According to r²SCAN+rVV10 shifted to the HSE06 gap, RuW2Te4 (space group P1) has a computed absorption onset relative to the band gap of 0.26 eV, a direct absorption onset at α = 10 μm⁻¹ of 1.00 eV, a direct optical absorption coefficient α at λ = 589 nm of 30 per μm and a theoretical maximum power conversion efficiency of a 0.5 μm thick solar cell from direct absorption of 13.9 %.
According to r²SCAN+U shifted to the HSE06 gap, CaTiVO$_{5}$ (space group C2/c) has a computed absorption onset relative to the band gap of 0.43 eV, a direct absorption onset at α = 10 μm⁻¹ of 3.77 eV, a direct optical absorption coefficient α at λ = 589 nm of 0.20 per μm and a theoretical maximum power conversion efficiency of a 0.5 μm thick solar cell from direct absorption of 15.1 %.
According to r²SCAN shifted to the HSE06 gap, TlFeS$_{2}$ (space group C2/m) has a computed absorption onset relative to the band gap of 0.18 eV, a direct absorption onset at α = 10 μm⁻¹ of 2.69 eV, a direct optical absorption coefficient α at λ = 589 nm of 0.00 per μm and a theoretical maximum power conversion efficiency of a 0.5 μm thick solar cell from direct absorption of 11.9 %.
According to r²SCAN+rVV10 shifted to the HSE06 gap, Rb$_{2}$SrZn$_{2}$Se$_{4}$ (space group C2/m) has a computed absorption onset relative to the band gap of 0.24 eV, a direct absorption onset at α = 10 μm⁻¹ of 3.97 eV, a direct optical absorption coefficient α at λ = 589 nm of 0.00 per μm and a theoretical maximum power conversion efficiency of a 0.5 μm thick solar cell from direct absorption of 6.0 %.
At the r²SCAN shifted to the HSE06 gap level, LaNdS2F2 (space group P4mm) (remark: 4f levels left out) shows a computed absorption onset relative to the band gap of 0.62 eV, a direct absorption onset at α = 10 μm⁻¹ of 4.33 eV, a direct optical absorption coefficient α at λ = 589 nm of 0.00 per μm and a theoretical maximum power conversion efficiency of a 0.5 μm thick solar cell from direct absorption of 6.8 %.
At the r²SCAN+rVV10 shifted to the HSE06 gap level, C6H4Cl2N2NiO (space group P2/c) shows a computed absorption onset relative to the band gap of 0.40 eV, a direct absorption onset at α = 10 μm⁻¹ of 3.58 eV, a direct optical absorption coefficient α at λ = 589 nm of 0.00 per μm and a theoretical maximum power conversion efficiency of a 0.5 μm thick solar cell from direct absorption of 5.3 %.
According to r²SCAN+U shifted to the HSE06 gap, CoFe$_{2}$(PO$_{4}$)$_{3}$ (space group R$\bar{3}$c) has a computed absorption onset relative to the band gap of 0.01 eV, a direct absorption onset at α = 10 μm⁻¹ of 1.86 eV, a direct optical absorption coefficient α at λ = 589 nm of 20 per μm and a theoretical maximum power conversion efficiency of a 0.5 μm thick solar cell from direct absorption of 26.8 %.
At the r²SCAN+rVV10 shifted to the HSE06 gap level, Rb$_{6}$Ta$_{4}$S$_{25}$ (space group C2/c) shows a computed absorption onset relative to the band gap of 0.36 eV, a direct absorption onset at α = 10 μm⁻¹ of 3.34 eV, a direct optical absorption coefficient α at λ = 589 nm of 0.00 per μm and a theoretical maximum power conversion efficiency of a 0.5 μm thick solar cell from direct absorption of 7.9 %.
According to r²SCAN+rVV10 shifted to the HSE06 gap, PdNpI$_{6}$ (space group C2/m) has a computed absorption onset relative to the band gap of 0.16 eV, a direct absorption onset at α = 10 μm⁻¹ of 1.90 eV, a direct optical absorption coefficient α at λ = 589 nm of 18 per μm and a theoretical maximum power conversion efficiency of a 0.5 μm thick solar cell from direct absorption of 25.4 %.
According to r²SCAN+rVV10 shifted to the HSE06 gap, TlSbSeS (space group P$\bar{1}$) has a computed absorption onset relative to the band gap of 0.42 eV, a direct absorption onset at α = 10 μm⁻¹ of 2.13 eV, a direct optical absorption coefficient α at λ = 589 nm of 9.2 per μm and a theoretical maximum power conversion efficiency of a 0.5 μm thick solar cell from direct absorption of 21.9 %.
At the r²SCAN shifted to the HSE06 gap level, CaBi2O5 (space group P21/c) shows a computed absorption onset relative to the band gap of 0.01 eV, a direct absorption onset at α = 10 μm⁻¹ of 2.32 eV, a direct optical absorption coefficient α at λ = 589 nm of 0.00 per μm and a theoretical maximum power conversion efficiency of a 0.5 μm thick solar cell from direct absorption of 19.2 %.
According to r²SCAN shifted to the HSE06 gap, CaNb3O6 (space group Immm) has a computed absorption onset relative to the band gap of 0.10 eV, a direct absorption onset at α = 10 μm⁻¹ of 0.72 eV, a direct optical absorption coefficient α at λ = 589 nm of 19 per μm and a theoretical maximum power conversion efficiency of a 0.5 μm thick solar cell from direct absorption of 12.7 %.
According to r²SCAN+rVV10 shifted to the HSE06 gap, C12H9AuCl3N3 (space group P-1) has a computed absorption onset relative to the band gap of 0.18 eV, a direct absorption onset at α = 10 μm⁻¹ of 3.54 eV, a direct optical absorption coefficient α at λ = 589 nm of 0.00 per μm and a theoretical maximum power conversion efficiency of a 0.5 μm thick solar cell from direct absorption of 5.9 %.
According to r²SCAN+U shifted to the HSE06 gap, CuMgMn$_{3}$O$_{8}$ (space group C2/m) has a computed absorption onset relative to the band gap of 0.48 eV, a direct absorption onset at α = 10 μm⁻¹ of 2.71 eV, a direct optical absorption coefficient α at λ = 589 nm of 0.00 per μm and a theoretical maximum power conversion efficiency of a 0.5 μm thick solar cell from direct absorption of 9.6 %.
According to r²SCAN shifted to the HSE06 gap + spin-orbit coupling, AsI$_{3}$ (space group P$\bar{3}$1m) has a computed absorption onset relative to the band gap of 0.09 eV, a direct absorption onset at α = 10 μm⁻¹ of 2.40 eV, a direct optical absorption coefficient α at λ = 589 nm of 0.00 per μm and a theoretical maximum power conversion efficiency of a 0.5 μm thick solar cell from direct absorption of 17.1 %.
According to r²SCAN+rVV10 shifted to the HSE06 gap, Ag$_{2}$WS$_{4}$ (space group I$\bar{4}$2m) has a computed absorption onset relative to the band gap of 0.39 eV, a direct absorption onset at α = 10 μm⁻¹ of 2.55 eV, a direct optical absorption coefficient α at λ = 589 nm of 0.00 per μm and a theoretical maximum power conversion efficiency of a 0.5 μm thick solar cell from direct absorption of 10.2 %.